DFT results

Formula; Case; Method; Remark; Change in adsorption energy relative to the clean surface (positive = weaker binding) [eV]
H2(ads) on Cl-precovered Mo(110) with an Cl areal density of 5.3 × 10^14 cm⁻²; surface cell area 1.12 nm²; RPBE//rev-vdW-DF2; "the same calculation in rev-vdW-DF2 missed its lab check on clean surfaces; it may split as it lands"; 0.34
Ru(acac)3 adsorbed on Ru(0001) precovered with 13.2 Al per nm²; 1.59 nm² cell, acac: acetylacetonate; r2SCAN+rVV10//rev-vdW-DF2; "the same calculation in rev-vdW-DF2 missed its lab check on clean surfaces; the search may have missed a lower arrangement of the layer; it binds differently on the clean surface"; 3.11
SiHCl3(ads) on TiSi2(111) (C54 phase, Si termination) with a precoverage of 8.8 Si/nm²; surface cell area 1.36 nm²; optB88-vdW//rev-vdW-DF2; "the same calculation in rev-vdW-DF2 missed its lab check on clean surfaces; a pose with a barely broken bond is lower; an adsorbed state may be short-lived"; 0.00
NH2NH adsorbed on a (111) rhodium surface already carrying 1.9 acetylacetonate groups per square nanometer; 1.57 nm² cell, acac: acetylacetonate; RPBE//rev-vdW-DF2; "the same calculation in rev-vdW-DF2 missed its lab check on clean surfaces; the clean surface's cell may differ in width"; 0.12
NiCp adsorbed on Al/Ni-terminated NiAl(110) precovered with 0.6 Ni(Cp) per nm²; surface cell area 1.64 nm²; r2SCAN+rVV10//rev-vdW-DF2; "the same calculation in rev-vdW-DF2 missed its lab check on clean surfaces; the clean surface's cell may differ in width"; 0.06
NH3 adsorbed on the Ir(111) surface with 1.9 preadsorbed EtCp ligands per nm²; surface cell area 1.61 nm²; rev-vdW-DF2; "this method missed its lab check on clean surfaces; the clean surface's cell may differ in width"; 0.38
Al(CH3)3 adsorbed on Al-terminated θ-CuAl2(001) precovered with 1.6 dmap per nm²; 1.83 nm² cell, dmap: 1-dimethylamino-2-propoxide; r2SCAN+rVV10//rev-vdW-DF2; "the same calculation in rev-vdW-DF2 missed its lab check on clean surfaces; the clean surface's cell may differ in width"; 0.22
SiCl3 adsorbate on a tetragonal MoSi2(112) slab with Si termination and a pre-existing N adlayer of 7.3 atoms nm⁻²; surface cell area 1.24 nm²; r2SCAN+rVV10//rev-vdW-DF2; "the same calculation in rev-vdW-DF2 missed its lab check on clean surfaces; the surface itself rearranges; the layer rearranges into a lower form than its reference; an adsorbed state may be short-lived; may include a further rebuilding of the surface"; 0.54